crystal & system & functional & remark & desorption energy of the etch product [eV] \\
\hline
α-AlF3(01-12) plus one AlF3 unit & reaction Al(SCH3)2* + F* → AlF(SCH3)2(g) at the added Al atom (originally bonded to 5 F), simulation cell with a 1.92 nm² cross-section parallel to the surface & ωB97M-V//r2SCAN+rVV10 & not checked against measurements & 3.72 \\